With r2SCAN, we obtain for MnFeCo3 [Cm] an atomic volume of 11.6 Å³ per atom.
Calculations on ordered Sn0.5Ge0.5S [Pmc21] with r2SCAN yield an atomic volume of 23.6 Å³ per atom.